First-principles data

## ordered Zr0.25Hf0.25Ti0.5O2 [Pm, no. 6]
LDA results
enthalpy of mixing ΔH_mix from the Pm end members ZrTi3O8 and ZrHf3O8: 6.116 meV atom⁻¹